DFT results

According to r2SCAN+rVV10, polar orthorhombic (Pca21) HfO2 with Y on 6.25% of the cation sites and compensating vacancies on 1.56% of the O sites ((001) film at +3% biaxial strain, one quasi-random Hf30Y2O63 cell, single domain, axis 1 the long one and 3 along the polarization as counted from fluorite) (remark: not checked against measurements) has a substrate-clamped piezoelectric constant d33,f in the out-of-plane direction of -8.26 pm/V.

According to DFT (LDA), wurtzite Al0.75Sc0.25N with Hf on 6.25% of the cation sites and compensating vacancies on 2.08% of the cation sites ((0001) film at -3% biaxial strain, one quasi-random Al32Sc12Hf3N48 cell, single domain) (remark: the same calculation in r2SCAN+rVV10 missed its lab check) has a substrate-clamped piezoelectric constant d33,f in the out-of-plane direction of 8.53 pm/V.

According to DFT-PBEsol, w-ZnO:Mg with Mg at 66.7% of cation sites ((0001) film, +1% biaxial strain, one Mg₃₂Zn₁₆O₄₈ SQS, single-domain) (remark: the same calculation in r2SCAN+rVV10 missed its lab check) has a substrate-clamped piezoelectric constant d33,f in the out-of-plane direction of 14.43 pm/V.

According to DFT-r2SCAN, aluminum- and titanium-doped Pca2_1 Hf₀.₅Zr₀.₅O₂ with the two dopants on 12.5% and 6.25% of the cation sites respectively and 3.12% of the O sites vacant for charge compensation (cell and ions relaxed to zero stress, single Hf₁₃Zr₁₃Al₄Ti₂O₆₂ SQS cell, single-domain state, 1 along the long axis, 3 along P measured from the fluorite phase) (remark: not checked against measurements; the polar phase is strongly distorted; a more distorted form of the stress-free polar phase is lower) has a thin-film piezoelectric coefficient d33,f along c, substrate-clamped of -8.11 pm/V.

According to DFT-PBEsol, Hf₀.₅Zr₀.₅O₂ (polar orthorhombic Pca2₁) doped with Gd on 6.25% of the cation sublattice and charge-balanced by vacancies on 1.56% of O sites ((001)-oriented film, ε = -3% (biaxial), one Hf₁₅Zr₁₅Gd₂O₆₃ special quasirandom structure, monodomain, x1 along the long cell axis, x3 along P referenced to fluorite) (remark: not checked against measurements; functionals disagree widely) has a substrate-clamped piezoelectric constant d33,f in the out-of-plane direction of -1.72 pm/V.

At the DFT-r2SCAN level, HfO₂ (polar orthorhombic Pca2₁) doped with Gd on 12.5% of the cation sublattice and charge-balanced by vacancies on 3.12% of O sites ((111)-oriented film, ε = +2% (biaxial), one Hf₂₈Gd₄O₆₂ special quasirandom structure, monodomain, x1 along the long cell axis, x3 along P referenced to fluorite) (remark: not checked against measurements; the polar phase is strongly distorted; functionals disagree widely) shows a substrate-clamped piezoelectric constant d33,f in the out-of-plane direction of 10.18 pm/V.

At the r2SCAN+rVV10 level, ZrO₂ (polar orthorhombic Pca2₁) doped with Lu on 6.25% of the cation sublattice and charge-balanced by vacancies on 1.56% of O sites ((111)-oriented film, ε = +2% (biaxial), one Zr₃₀Lu₂O₆₃ special quasirandom structure, monodomain, x1 along the long cell axis, x3 along P referenced to fluorite) (remark: not checked against measurements) shows a substrate-clamped piezoelectric constant d33,f in the out-of-plane direction of 1.44 pm/V.

According to DFT (LDA), w-AlN:La with La at 33.3% of cation sites ((0001) film, 0% biaxial strain, one Al₃₂La₁₆N₄₈ SQS, single-domain) (remark: the same calculation in r2SCAN+rVV10 missed its lab check) has a substrate-clamped piezoelectric constant d33,f in the out-of-plane direction of 5.74 pm/V.

At the r2SCAN+rVV10 level, polar orthorhombic (Pca21) ZrO₂ with N on 3.12% of the anion sites and compensating vacancies on 1.56% of the O sites (monodomain (001) film under -2% biaxial epitaxial strain, Zr₃₂O₆₁N₂ cell, long axis along 1, polarization (relative to fluorite) along 3) (remark: not checked against measurements; functionals disagree widely) shows a substrate-clamped piezoelectric constant d33,f in the out-of-plane direction of -1.46 pm/V.

At the r2SCAN+rVV10 level, wurtzite AlN ((0001) film at +3% biaxial strain, single domain) (remark: not checked against measurements) shows a substrate-clamped piezoelectric constant d33,f in the out-of-plane direction of 7.27 pm/V.

According to r2SCAN+rVV10, ZrO₂ (polar orthorhombic Pca2₁) doped with Ga on 6.25% of the cation sublattice and charge-balanced by vacancies on 1.56% of O sites ((001)-oriented film, ε = -3% (biaxial), one Zr₃₀Ga₂O₆₃ special quasirandom structure, monodomain, x1 along the long cell axis, x3 along P referenced to fluorite) (remark: not checked against measurements; functionals disagree widely) has a substrate-clamped piezoelectric constant d33,f in the out-of-plane direction of -0.21 pm/V.

According to DFT (LDA), wz-AlN:Mg,Si with 8.33% Mg and 8.33% Si as percentages of all cation sites ((0001) film, -2% biaxial strain, one Al₄₀Mg₄Si₄N₄₈ SQS, single-domain) (remark: the same calculation in r2SCAN+rVV10 missed its lab check) has a substrate-clamped piezoelectric constant d33,f in the out-of-plane direction of 3.11 pm/V.

According to DFT-r2SCAN, wurtzite GaN with Lu on 8.33% of the cation sites ((0001) film at +2% biaxial strain, one quasi-random Ga44Lu4N48 cell, single domain) (remark: the same calculation in r2SCAN+rVV10 missed its lab check) has a substrate-clamped piezoelectric constant d33,f in the out-of-plane direction of 4.35 pm/V.

At the DFT (LDA) level, Hf₀.₅Zr₀.₅O₂ (polar orthorhombic Pca2₁) doped with La on 6.25% of the cation sublattice and charge-balanced by vacancies on 1.56% of O sites ((001)-oriented film, ε = +1% (biaxial), one Hf₁₅Zr₁₅La₂O₆₃ special quasirandom structure, monodomain, x1 along the long cell axis, x3 along P referenced to fluorite) (remark: not checked against measurements) shows a substrate-clamped piezoelectric constant d33,f in the out-of-plane direction of -5.55 pm/V.

At the DFT-r2SCAN level, silicon-doped wurtzite Al₀.₇₅Sc₀.₂₅N (6.25% of the cation sites) with 2.08% compensating cation vacancies ((0001) film, 0% biaxial strain, one Al₃₂Sc₁₂Si₃N₄₈ SQS, single-domain) (remark: the same calculation in r2SCAN+rVV10 missed its lab check) shows a substrate-clamped piezoelectric constant d33,f in the out-of-plane direction of 8.80 pm/V.

According to DFT (LDA), wurtzite AlN with Mg on 16.7% of the cation sites and Ti on 16.7% of the cation sites ((0001) film at -2% biaxial strain, one quasi-random Al32Mg8Ti8N48 cell, single domain) (remark: the same calculation in r2SCAN+rVV10 missed its lab check) has a substrate-clamped piezoelectric constant d33,f in the out-of-plane direction of 4.90 pm/V.

At the r2SCAN+rVV10 level, w-ZnO:Be with Be at 8.33% of cation sites ((0001) film, -1% biaxial strain, one Zn₄₄Be₄O₄₈ SQS, single-domain) (remark: this method missed its lab check) shows a substrate-clamped piezoelectric constant d33,f in the out-of-plane direction of 4.54 pm/V.

According to r2SCAN+rVV10, wurtzite AlN with Y on 33.3% of the cation sites ((0001) film at +2% biaxial strain, one quasi-random Al32Y16N48 cell, single domain) (remark: this method missed its lab check) has a substrate-clamped piezoelectric constant d33,f in the out-of-plane direction of 11.38 pm/V.

According to DFT (LDA), ZrO₂ (polar orthorhombic Pca2₁) doped with Y on 6.25% of the cation sublattice and charge-balanced by vacancies on 1.56% of O sites ((001)-oriented film, ε = -3% (biaxial), one Zr₃₀Y₂O₆₃ special quasirandom structure, monodomain, x1 along the long cell axis, x3 along P referenced to fluorite) (remark: not checked against measurements; functionals disagree widely) has a substrate-clamped piezoelectric constant d33,f in the out-of-plane direction of -2.08 pm/V.

According to DFT-r2SCAN, the polar Pca2₁ phase of ZrO₂ with 6.25 cat.% Al and 6.25 cat.% Ta ((001)-oriented film, ε = 0% (biaxial), one Zr₂₈Al₂Ta₂O₆₄ special quasirandom structure, monodomain, x1 along the long cell axis, x3 along P referenced to fluorite) (remark: not checked against measurements) has a substrate-clamped piezoelectric constant d33,f in the out-of-plane direction of -4.68 pm/V.

According to DFT (LDA), w-AlN:Sc with Sc at 16.7% of cation sites ((0001) film, -3% biaxial strain, one Al₄₀Sc₈N₄₈ SQS, single-domain) (remark: not checked against measurements) has a substrate-clamped piezoelectric constant d33,f in the out-of-plane direction of 3.69 pm/V.

At the DFT-PBEsol level, ZrO₂ (polar orthorhombic Pca2₁) doped with Er on 6.25% of the cation sublattice and charge-balanced by vacancies on 1.56% of O sites ((111)-oriented film, ε = +2% (biaxial), one Zr₃₀Er₂O₆₃ special quasirandom structure, monodomain, x1 along the long cell axis, x3 along P referenced to fluorite) (remark: not checked against measurements) shows a substrate-clamped piezoelectric constant d33,f in the out-of-plane direction of 1.75 pm/V.

At the DFT-PBEsol level, polar orthorhombic (Pca21) ZrO₂ ((101)-oriented film, ε = -2% (biaxial), monodomain, x1 along the long cell axis, x3 along P referenced to fluorite) (remark: not checked against measurements) shows a substrate-clamped piezoelectric constant d33,f in the out-of-plane direction of -6.04 pm/V.

At the DFT-r2SCAN level, HfO₂ (polar orthorhombic Pca2₁) doped with La on 12.5% of the cation sublattice and charge-balanced by vacancies on 3.12% of O sites ((001)-oriented film, ε = -2% (biaxial), one Hf₂₈La₄O₆₂ special quasirandom structure, monodomain, x1 along the long cell axis, x3 along P referenced to fluorite) (remark: not checked against measurements; the polar phase is strongly distorted) shows a substrate-clamped piezoelectric constant d33,f in the out-of-plane direction of 0.34 pm/V.

At the DFT-PBEsol level, wz-AlN:Zn,Si with 16.7% Zn and 16.7% Si as percentages of all cation sites ((0001) film, -1% biaxial strain, one Al₃₂Zn₈Si₈N₄₈ SQS, single-domain) (remark: the same calculation in r2SCAN+rVV10 missed its lab check) shows a substrate-clamped piezoelectric constant d33,f in the out-of-plane direction of 2.83 pm/V.

At the DFT (LDA) level, wurtzite AlN with Mg on 8.33% of the cation sites and Zr on 8.33% of the cation sites ((0001) film at -1% biaxial strain, one quasi-random Al40Mg4Zr4N48 cell, single domain) (remark: the same calculation in r2SCAN+rVV10 missed its lab check) shows a substrate-clamped piezoelectric constant d33,f in the out-of-plane direction of 5.85 pm/V.

At the DFT-PBEsol level, w-GaN:Lu with Lu at 33.3% of cation sites ((0001) film, +3% biaxial strain, one Ga₃₂Lu₁₆N₄₈ SQS, single-domain) (remark: the same calculation in r2SCAN+rVV10 missed its lab check) shows a substrate-clamped piezoelectric constant d33,f in the out-of-plane direction of 14.63 pm/V.

At the r2SCAN+rVV10 level, wz-AlN:Ca,Hf with 8.33% Ca and 8.33% Hf as percentages of all cation sites ((0001) film, +3% biaxial strain, one Al₄₀Ca₄Hf₄N₄₈ SQS, single-domain) (remark: this method missed its lab check) shows a substrate-clamped piezoelectric constant d33,f in the out-of-plane direction of 11.54 pm/V.

At the DFT (LDA) level, wz-AlN:Mg,Hf with 8.33% Mg and 8.33% Hf as percentages of all cation sites ((0001) film, -2% biaxial strain, one Al₄₀Mg₄Hf₄N₄₈ SQS, single-domain) (remark: the same calculation in r2SCAN+rVV10 missed its lab check) shows a substrate-clamped piezoelectric constant d33,f in the out-of-plane direction of 4.65 pm/V.

At the DFT (LDA) level, Hf₀.₅Zr₀.₅O₂ (polar orthorhombic Pca2₁) doped with Ca on 3.12% of the cation sublattice and charge-balanced by vacancies on 1.56% of O sites ((111)-oriented film, ε = 0% (biaxial), one Zr₁₆Hf₁₅CaO₆₃ special quasirandom structure, monodomain, x1 along the long cell axis, x3 along P referenced to fluorite) (remark: not checked against measurements) shows a substrate-clamped piezoelectric constant d33,f in the out-of-plane direction of -1.63 pm/V.

According to r2SCAN+rVV10, wz-AlN:Ca,Zr with 16.7% Ca and 16.7% Zr as percentages of all cation sites ((0001) film, -2% biaxial strain, one Al₃₂Ca₈Zr₈N₄₈ SQS, single-domain) (remark: this method missed its lab check) has a substrate-clamped piezoelectric constant d33,f in the out-of-plane direction of 5.25 pm/V.

According to DFT (LDA), Hf₀.₅Zr₀.₅O₂ (polar orthorhombic Pca2₁) doped with La on 12.5% of the cation sublattice and charge-balanced by vacancies on 3.12% of O sites ((111)-oriented film, ε = 0% (biaxial), one Hf₁₄Zr₁₄La₄O₆₂ special quasirandom structure, monodomain, x1 along the long cell axis, x3 along P referenced to fluorite) (remark: not checked against measurements; the polar phase is strongly distorted; functionals disagree widely) has a substrate-clamped piezoelectric constant d33,f in the out-of-plane direction of -1.42 pm/V.